Compound  Symmetry  System  Functional  Remark  Result
polar orthorhombic (Pca21) Hf0.5Zr0.5O2 with C on 1.56% of the anion sites and compensating vacancies on 1.56% of the O sites  -  stress-free, one quasi-random Hf16Zr16CO62 cell  r2SCAN+rVV10  not checked against measurements  a 5.229 Å; b-axis lattice parameter 5.059 Å; lattice constant c 5.085 Å
the intermediate in the aqueous cleavage of the Ge-Si bond of Ge(SiH3)3-SiH3 (a cluster model of SiGe) by NH2O⁻  -  3 further explicit waters, etchant at 1 mol/L, direct path with no adduct; at this point: with the bond broken and a new group on the center  ωB97M-V/SMD//B3LYP-D4  -  Wiberg bond order between the central Ge and the leaving Si 0.03; intrinsic atomic orbital partial charge on the central germanium atom 0.28 e; IAO-derived partial atomic charge on the Si being displaced -0.26 e; Ge-O WBO (newly formed bond) 0.65
diffusion of the pair of substitutional S and a vacancy on Al sites in bulk CsCl-type RhAl  -  -  RPBE  not checked against measurements  energy barrier for migration 1.87 eV
Ti_2 cluster on monolayer MoSe<sub>2</sub>  -  lowest-lying isomer found, unreacted with the support  PBEsol  the same calculation in r2SCAN+rVV10 missed its lab check  energy gain per atom on clustering of isolated adatoms (positive if clustering is favourable) 0.68 eV; energy to remove one atom from the cluster as an isolated adatom 1.36 eV; formation energy per atom with respect to bulk metal 2.64 eV; energy released per atom on forming the adsorbed cluster from free gas-phase atoms (positive if exothermic) 3.18 eV
atomic Cl adsorbed on Al-terminated NiAl(100)  -  -  RPBE//rev-vdW-DF2  the same calculation in rev-vdW-DF2 missed its lab check  ΔE<sub>ads</sub> (negative for stable adsorption) -3.88 eV; energy of formation from HCl(g) and H<sub>2</sub>(g) -1.68 eV
Pt at the Mo(110)/β-Si<sub>3</sub>N<sub>4</sub>(0001) coincidence interface  -  areal solute density 1/1.05 nm⁻², commensurate 15:2 surface cells, θ = 19.5°, ε(Si<sub>3</sub>N<sub>4</sub>) = 3.6%, 1.5%  PBEsol  the same calculation in r2SCAN missed its lab check; an idealized interface, with no sites tried inside the Si3N4; the fracture surfaces are metastable  change in Griffith work of interfacial separation per solute atom (Rice-Wang, negative if embrittling), solute on the molybdenum fracture surface 0.57 eV
α-cristobalite SiO<sub>2</sub>(101) with 4.9 Q³ silanols/nm²  -  C atom (in C4H10InO3; bonded to 2 H, O and C) of the adsorbed product of the step O-InEt2* + O3 → O-InEt(OOOEt)* (earlier: InEt3 binds at O-H and loses Et as C2H6), 0.61 nm⁻² coverage  r2SCAN on r2SCAN+rVV10 geometries  the product may have lower forms  C Bader charge (ground state) 0.41 e; Bader charge on C in the core-hole state, including the charge of the hole -0.63 e; adsorbate's uptake of Bader electrons in response to core ionisation (overstates the charge transfer) 0.07
H-covered AlN(000-1)  -  reaction GaCl(g) → GaCl* (adsorption of a growth species), H on three top atoms in four, 1.00 nm² cell  r2SCAN+rVV10  not checked against measurements  ΔE<sub>ads</sub> (negative when energetically favorable) -1.49 eV
PtAl  No. 198  isolated 0.73 nm thick (100) slab, 6-atomic-layer slab, both sides Al/Pt-terminated and cleaved 0.92 Å above the next Al/Pt plane, top side covered by an ordered Cl overlayer (4.2 atoms nm⁻²), at 300 K, current parallel to the less conductive in-plane <100> axis  RPBE on rescaled r2SCAN geometries  not checked against measurements  ballistic-limit G/W 3.59 G₀/nm; area-normalized ballistic conductance 0.375 ×10¹⁵ S/m²; ballistic conductance per unit area relative to bulk 1.62; conductivity relative to bulk at the same constant relaxation time 1.61; ballistic conductance normalized to the clean-film value in the same crystallographic direction 0.783
clean GaP(001)-2×4 with heterodimers  -  reaction H2S(g) → SH* + H* (dissociative adsorption; SH goes to the Ga atom and H to the P atom) at the two atoms of one dimer (bare Ga and bare P), in-plane supercell area of 2.36 nm²  rev-vdW-DF2//r2SCAN+rVV10  not checked against measurements  ΔE<sub>ads</sub> of the pre-reaction complex (negative when bound) -0.50 eV; energy change on forming the product from the separated reactants -1.13 eV
InP  -  Cu<sub>In</sub> defect, μ<sub>tot</sub>(q = -1) = 1 μB, μ<sub>tot</sub>(q = -2) = 0 μB  HISS  -  ΔQ (-1/-2) 2.16 amu^½ Å; largest atomic displacement between the -1 and -2 charge states 0.07 Å
rocksalt-structured ZnO with substitutional Ce (2.08% of cation sites) and charge-compensating cation vacancies (2.08% of cation sites)  -  zero stress, one Zn<sub>46</sub>CeO<sub>48</sub> special quasirandom structure (SQS)  r2SCAN+rVV10  -  effective coordination of Zn atoms 5.9; mean bond distance of Zn to its bonded neighbours 2.126 Å; effective coordination of Ce atoms 5.9; mean bond distance of Ce to its bonded neighbours 2.225 Å; effective coordination of O atoms 5.8; mean bond distance of O to its bonded neighbours 2.129 Å
adsorbed SiH<sub>3</sub>Cl on Si-terminated Mo<sub>3</sub>Si(110) carrying 17.0 pre-adsorbed O per nm²  -  in-plane cell area 1.35 nm²  RPBE//rev-vdW-DF2  the same calculation in rev-vdW-DF2 missed its lab check on clean surfaces; the surface itself rearranges; the layer rearranges into a lower form than its reference; it may split as it lands; the search may have missed a lower arrangement of the layer; may include a further rebuilding of the surface; it binds differently on the clean surface  ΔΔE_ads vs. clean surface (positive = weaker binding) 1.03 eV
amorphous In-Ga-Zn-O (In:Ga:Zn = 3:2:1)  -  O atom (bonded to 3 In and 1 Ga; to 3 In without the defect; 3.51 Å from the defect) at an O vacancy (charge 0; the missing O was bonded to 1 In, 1 Ga and 2 Zn; nearest metals Ga at 1.7 Å, Zn at 2.0 Å, In at 2.4 Å, Zn at 2.5 Å and Ga at 3.2 Å)  r2SCAN  not checked against measurements; a learned potential made the glass; with the core hole its sign may differ  initial-state oxygen 1s core-electron binding energy minus its mean value in the film without defects 0.60 eV; initial-state O 1s core-level binding energy shift relative to the same atom in the defect-free structure 0.66 eV
amorphous In-Ga oxide (In:Ga = 1:5)  -  In atom (bonded to 5 O; 2.66 Å from the defect) at interstitial H (charge -1; as a hydroxyl; nearest metals Ga at 2.6 Å, In at 2.7 Å, Ga at 2.8 Å, Ga at 2.9 Å and Ga at 3.2 Å)  r2SCAN  not checked against measurements; a learned potential made the glass; metals trap two of the electrons, and in HSE06 such forms are almost never as stable as charge +1; includes a lasting rearrangement of the glass; without the cell's charged background, about 0.2 eV higher per unit of positive charge; with the core hole its sign may differ  initial-state indium 1s core-electron binding energy minus its mean value in the film without defects 0.72 eV; initial-state In 1s core-level binding energy shift relative to the same atom in the defect-free structure 0.31 eV
reaction Ru(chd)(CO)* → Ru(chd)* + CO* on Ru/Si-terminated CsCl-type RuSi(110) precovered with 14.4 Si per nm²  -  0.97 nm² cell, chd: 1,3-cyclohexadiene  harmonic transition-state theory on optB88-vdW//rev-vdW-DF2  the same calculation in rev-vdW-DF2 missed its lab check on clean surfaces' barriers; the surface itself rearranges; the saddle has no imaginary mode on a rigid slab  log10 of the forward rate coefficient in s⁻¹ at 200 °C -2.2; log10 of the forward rate coefficient in s⁻¹ at 300 °C 0.3; log10 of the forward rate coefficient in s⁻¹ at 400 °C 2.1